At the DFT-PBE level, FeCoB (Pbcm) (+1.5% uniaxial strain along [001], other dimensions held) shows a net magnetic moment μ of 1.0 μB per atom.